Within harmonic transition-state theory on RPBE//rev-vdW-DF2, the reaction Ni(EtCp)* → Ni* + (EtCp)* on Al-terminated Ni2Al3(10-11) (remark: the surface itself rearranges; a lower minimum than the products' lies just after the saddle; DFT didn't follow the whole path) is found to have a log10 of the backward rate constant in site⁻¹ s⁻¹ at 300 °C and unit coverages of 3.3.
the reaction MoH2Cp2* → MoH2(Cp)* + (Cp)* on Mo(110) was studied in harmonic transition-state theory on optB88-vdW//rev-vdW-DF2 (remark: the same calculation in rev-vdW-DF2 missed its lab check on barriers; it probably has a faster way to split), where its log10 of the backward rate constant in site⁻¹ s⁻¹ at 300 °C and unit coverages equals 7.4 and its log10 of the fraction of gas-phase collisions with the surface that lead to reaction at 300 °C equals 0.0.
Within harmonic transition-state theory on optB88-vdW//rev-vdW-DF2, the bond scission of adsorbed O3 that gives O2* and O* on iridium (100) (remark: the same calculation in rev-vdW-DF2 missed its lab check on barriers; it probably has a faster way to split; no saddle, as the path falls straight to the products; a reactant or product has no intact minimum) is found to have a log10 of the backward rate constant in site⁻¹ s⁻¹ at 300 °C and unit coverages of -8.0.
Si3H8(ad) → SiH3SiHSiH3(ad) + H(ad) on RuSi(110) (CsCl prototype, Ru/Si-terminated) with CO precoverage 6.2 nm⁻² (slab cell with a surface area of 0.97 nm²) was studied in harmonic transition-state theory on RPBE//rev-vdW-DF2 (remark: an adsorbed state may be short-lived; the barrier may be too high, as the path starts above the reactants' lowest state), where its log10 of the backward rate constant in site⁻¹ s⁻¹ at 300 °C and unit coverages equals 5.1.
Within harmonic transition-state theory on RPBE//rev-vdW-DF2, the reaction Ni(CH2CHCH2)(Cp)* → Ni(CH2CHCH2)* + (Cp)* on Ni/Si-terminated NiSi(010) (axes b < a < c) is found to have a log10 of the backward rate constant in site⁻¹ s⁻¹ at 300 °C and unit coverages of -5.0 and a log10 of the fraction of gas-phase collisions with the surface that lead to reaction at 300 °C of -2.5.
the Al(CH3)3* → Al(CH3)2* + CH3* step on a mixed Al/Ni-terminated NiAl(110) slab carrying 1.2 co-adsorbed iPr-amd per nm² (1.64 nm² cell, iPr-amd: N,N'-diisopropylacetamidinate) was studied in harmonic transition-state theory on r2SCAN+rVV10//rev-vdW-DF2 (remark: the same calculation in rev-vdW-DF2 missed its lab check on clean surfaces' barriers; the saddle has no imaginary mode on a rigid slab), where its log10 of the backward rate constant in site⁻¹ s⁻¹ at 300 °C and unit coverages equals 9.2.
Si2H6* ⟶ SiH3SiH2* + H* at the Si-terminated (011) facet of RhSi (MnP structure type, lattice constants b < a < c) was studied in harmonic transition-state theory on rev-vdW-DF2 (remark: this method missed its lab check on barriers; an adsorbate has partly split; further bonds break past the saddle), where its log10 of the backward rate constant in site⁻¹ s⁻¹ at 300 °C and unit coverages equals 4.2.
SiH2I2* → SiHI2* + H* on the Si-terminated CoSi2(111) surface with 1.3 iPr-amd/nm² preadsorbed (1.49 nm² cell, iPr-amd: N,N'-diisopropylacetamidinate) was studied in harmonic transition-state theory on RPBE//rev-vdW-DF2 (remark: the barrier may be too low, as DFT didn't follow the whole path), where its log10 of the backward rate constant in site⁻¹ s⁻¹ at 300 °C and unit coverages equals 1.5 and its log10 of the reactive sticking coefficient at 300 °C, neglecting site blocking by the layer equals -19.5.
the surface reaction Rh(cyclo[C(CHCH3)CHCHCHCH])(cod)(ads) → Rh(cod)(ads) + cyclo[C(CHCH3)CHCHCHCH](ads) on Rh(211) (cod: 1,5-cyclooctadiene) was studied in harmonic transition-state theory on r2SCAN+rVV10//rev-vdW-DF2 (remark: the same calculation in rev-vdW-DF2 missed its lab check on barriers; the slab's lower magnetic state isn't used), where its log10 of the backward rate constant in site⁻¹ s⁻¹ at 300 °C and unit coverages equals 2.1.
Within harmonic transition-state theory on r2SCAN+rVV10//rev-vdW-DF2, the reaction OH* → H* + O* on Al/Rh-terminated RhAl(110) precovered with 5.9 Al(CH3) per nm² (slab cell with a surface area of 1.01 nm²) (remark: the same calculation in rev-vdW-DF2 missed its lab check on clean surfaces' barriers; an adsorbed state may be short-lived; the layer rearranges into a higher form than its reference, and a lower one may exist; only an estimate, as no saddle converged) is found to have a log10 of the backward rate constant in site⁻¹ s⁻¹ at 300 °C and unit coverages of 9.7.
the H-loss step SiH3I* → SiH2I* + H* on the ScSi(010) slab (Sc/Si-terminated, bulk cell edges c < a < b) was studied in harmonic transition-state theory on optB88-vdW//rev-vdW-DF2 (remark: the same calculation in rev-vdW-DF2 missed its lab check on barriers; a bond is so stretched that an adsorbate may be little more than its pieces; the path may rise further; the barrier may be far too high, as the path may not begin at the reactant's lowest pose; it probably has a faster way to split; only an estimate, as no saddle converged), where its log10 of the backward rate constant in site⁻¹ s⁻¹ at 300 °C and unit coverages equals -3.0.
Within harmonic transition-state theory on r2SCAN+rVV10//rev-vdW-DF2, the reaction SiHCl3* → SiHCl2* + Cl* on Co/Si-terminated CoSi(100) precovered with 1.9 (EtCp) per nm² (1.56 nm² cell) (remark: the same calculation in rev-vdW-DF2 missed its lab check on clean surfaces' barriers; DFT didn't follow the whole path; the slab's lower magnetic state isn't used) is found to have a log10 of the backward rate constant in site⁻¹ s⁻¹ at 300 °C and unit coverages of -1.6.
Within harmonic transition-state theory on rev-vdW-DF2, the reaction Al(C2H5)2I* → Al(C2H5)I* + C2H5* on Al-terminated D023-ZrAl3(110) (remark: this method missed its lab check on barriers; no saddle, as the path falls straight to the products; a reactant or product has no intact minimum; further bonds break past the saddle) is found to have a log10 of the backward rate constant in site⁻¹ s⁻¹ at 300 °C and unit coverages of 10.6.
Within harmonic transition-state theory on RPBE//rev-vdW-DF2, HCOOH* dissociating to CHOH* + O* on Ru(10-15) at 2.4 Me-amd/nm² (1.69 nm² cell, Me-amd: N,N'-dimethylacetamidinate) is found to have a log10 of the backward rate constant in site⁻¹ s⁻¹ at 300 °C and unit coverages of 4.4.
Within harmonic transition-state theory on RPBE//rev-vdW-DF2, the reaction SiH2I2* → SiHI2* + H* on Si-terminated PtSi(011) (axes b < a < c) precovered with 3.8 CH2CHCH2 per nm² (1.58 nm² cell) (remark: the barrier may be too high, as the path starts above the reactants' lowest state; the layer rearranges into a higher form than its reference, and a lower one may exist) is found to have a log10 of the backward rate constant in site⁻¹ s⁻¹ at 300 °C and unit coverages of -3.5 and a log10 of the reactive sticking coefficient at 300 °C, neglecting site blocking by the layer of -19.1.
cyclo[CH(CH3)CH2CH2CH2CH2]* → cyclo[C(CH3)CH2CH2CH2CH2]* + H* on Hf/N-terminated HfN(100) was studied in harmonic transition-state theory on RPBE//rev-vdW-DF2, where its log10 of the backward rate constant in site⁻¹ s⁻¹ at 300 °C and unit coverages equals -3.7 and its log10 of the fraction of gas-phase collisions with the surface that lead to reaction at 300 °C equals -23.3.
Within harmonic transition-state theory on RPBE//rev-vdW-DF2, SiH3Cl* ⟶ SiH3* + Cl* on a 5.1 nm⁻² F-precovered, Si-terminated IrSi(011) surface (b < a < c) (slab cell with a surface area of 1.57 nm²) is found to have a log10 of the backward rate constant in site⁻¹ s⁻¹ at 300 °C and unit coverages of -8.2 and a log10 of the reactive sticking coefficient at 300 °C, neglecting site blocking by the layer of -23.6.
the reaction TaH2(NH2)Cp2* → TaH(NH2)Cp2* + H* on N-terminated ε-TaN(10-11) was studied in harmonic transition-state theory on RPBE//rev-vdW-DF2 (remark: an adsorbate's ring lies on the surface, and has nearly left its metal; an H atom lies under the surface at this top, so a lower path may exist), where its log10 of the backward rate constant in site⁻¹ s⁻¹ at 300 °C and unit coverages equals 4.6.
the reaction SiCl* → Cl* + Si* on Si-terminated tetragonal WSi2(112) precovered with 14.5 Si per nm² (slab cell with a surface area of 1.24 nm²) was studied in harmonic transition-state theory on optB88-vdW//rev-vdW-DF2 (remark: the same calculation in rev-vdW-DF2 missed its lab check on clean surfaces' barriers; the surface itself rearranges; the search may have missed a lower arrangement of the layer), where its log10 of the backward rate constant in site⁻¹ s⁻¹ at 300 °C and unit coverages equals 1.2.
the decomposition of chemisorbed or physisorbed CHCHCHCHC to surface-bound CCHCHCHC and H on Al/Ru-terminated RuAl(110) was studied in harmonic transition-state theory on rev-vdW-DF2 (remark: this method missed its lab check on barriers), where its log10 of the backward rate constant in site⁻¹ s⁻¹ at 300 °C and unit coverages equals 7.2.
the reaction SiBr2* → SiBr* + Br* on Si-terminated NbSi2(10-12) precovered with 15.6 Si per nm² (1.53 nm² cell) was studied in harmonic transition-state theory on optB88-vdW//rev-vdW-DF2 (remark: the same calculation in rev-vdW-DF2 missed its lab check on clean surfaces' barriers; the surface itself rearranges; the layer rearranges into a lower form than its reference; an adsorbed state may be short-lived; the layer has a lower arrangement that the search missed; the layer is metastable), where its log10 of the backward rate constant in site⁻¹ s⁻¹ at 300 °C and unit coverages equals 11.9.
Within harmonic transition-state theory on optB88-vdW//rev-vdW-DF2, the reaction SiH3CH3* → CH3* + SiH3* on Si-terminated tetragonal MoSi2(112) precovered with 6.5 CH3 per nm² (slab cell with a surface area of 1.24 nm²) (remark: the same calculation in rev-vdW-DF2 missed its lab check on clean surfaces' barriers; the surface itself rearranges; the layer rearranges into a higher form than its reference, and a lower one may exist; the layer has a lower arrangement that the search missed; the barrier may be far too high, as the path may not begin at the reactant's lowest pose; counts from the reactant's rearranged layer; the top may be too high, as its layer is in a higher form than the reactant's; may include a further rebuilding of the surface) is found to have a log10 of the backward rate constant in site⁻¹ s⁻¹ at 300 °C and unit coverages of -7.5.
the elementary step Si3H8(ads) + I(ads) → SiH3SiH2SiH2(ads) + HI(ads) on Si-terminated TaSi2(10-12) at a precoverage of 6.5 I nm⁻² (slab cell with a surface area of 1.53 nm²) was studied in harmonic transition-state theory on RPBE//rev-vdW-DF2 (remark: the surface itself rearranges; an adsorbed state may be short-lived; the barrier may be too high, as the path starts above the reactants' lowest state; the layer rearranges into a higher form than its reference, and a lower one may exist; the search may have missed a lower arrangement of the layer; a lower path, on which other bonds change too, may exist), where its log10 of the backward rate constant in site⁻¹ s⁻¹ at 300 °C and unit coverages equals -3.6.
Within harmonic transition-state theory on rev-vdW-DF2, the reaction Ti(CH3)Cp2* → Ti(CH3)(Cp)* + (Cp)* on Si/Ti-terminated Ti5Si3(0001) (remark: this method missed its lab check on barriers; the program warned about an electronic state; an earlier saddle may be higher) is found to have a log10 of the backward rate constant in site⁻¹ s⁻¹ at 300 °C and unit coverages of 4.4.
the decomposition of adsorbed CNH into adsorbed NH and adsorbed C on Al/Cu-terminated θ-CuAl2(101) was studied in harmonic transition-state theory on rev-vdW-DF2 (remark: this method missed its lab check on barriers; the surface itself rearranges), where its log10 of the backward rate constant in site⁻¹ s⁻¹ at 300 °C and unit coverages equals -0.8.
Within harmonic transition-state theory on r2SCAN+rVV10//rev-vdW-DF2, the reaction H2* → 2 H* on Al-terminated Al3Ta(110) precovered with 17.2 Al per nm² (slab cell with a surface area of 1.4 nm²) (remark: the same calculation in rev-vdW-DF2 missed its lab check on clean surfaces' barriers) is found to have a log10 of the backward rate constant in site⁻¹ s⁻¹ at 300 °C and unit coverages of 2.7 and a log10 of the fraction of gas-phase collisions with the surface that lead to reaction at 300 °C of -10.7.
the decomposition of MoF* to Mo* and F* on the (110) surface of Mo3Si, Si-terminated and precovered with 14.8 Si per nm² (slab cell with a surface area of 1.35 nm²) was studied in harmonic transition-state theory on optB88-vdW//rev-vdW-DF2 (remark: the same calculation in rev-vdW-DF2 missed its lab check on clean surfaces' barriers; the surface itself rearranges; the layer rearranges into a higher form than its reference, and a lower one may exist; an adsorbed state may be short-lived; the layer has a lower arrangement that the search missed; the barrier may be too high, as the path starts above the reactants' lowest state; the saddle has no imaginary mode on a rigid slab; a lower path, on which other bonds change too, may exist), where its log10 of the backward rate constant in site⁻¹ s⁻¹ at 300 °C and unit coverages equals 4.3.
the surface reaction HfBr4* + SiH3* → HfBr3* + SiH3Br* on an Si-terminated (210) slab of HfSi (axes b < c < a) was studied in harmonic transition-state theory on r2SCAN+rVV10//rev-vdW-DF2 (remark: the same calculation in rev-vdW-DF2 missed its lab check on barriers; close to its periodic image, so may depend on the cell's size), where its log10 of the backward rate constant in site⁻¹ s⁻¹ at 300 °C and unit coverages equals 2.5.
the reaction Al(CH3CH(CH2)CH3)2(Cp)* → Al(CH3CH(CH2)CH3)2* + (Cp)* on Al/Cu-terminated η2-CuAl(001) (axes b < c < a) was studied in harmonic transition-state theory on r2SCAN+rVV10//rev-vdW-DF2 (remark: the same calculation in rev-vdW-DF2 missed its lab check on barriers), where its log10 of the backward rate constant in site⁻¹ s⁻¹ at 300 °C and unit coverages equals 7.0 and its log10 of the fraction of gas-phase collisions with the surface that lead to reaction at 300 °C equals 0.0.
the reaction Pt(CH3)3(Cp)* + O* → Pt(cyclo[CCHCHCHCH])(CH3)3* + OH* on Pt(111) was studied in harmonic transition-state theory on r2SCAN+rVV10//rev-vdW-DF2 (remark: the same calculation in rev-vdW-DF2 missed its lab check on barriers; an adsorbate's ring lies on the surface, and has nearly left its metal; a pose with a barely broken bond is lower), where its log10 of the backward rate constant in site⁻¹ s⁻¹ at 300 °C and unit coverages equals -10.5.
Within harmonic transition-state theory on rev-vdW-DF2, the reaction TiCpCl3* + SiH3* → TiCpCl2* + SiH3Cl* on Si-terminated C49-TiSi2(021) (axes a < c < b) (remark: this method missed its lab check on barriers; the surface itself rearranges; only an estimate, as no saddle converged) is found to have a log10 of the backward rate constant in site⁻¹ s⁻¹ at 300 °C and unit coverages of -3.1.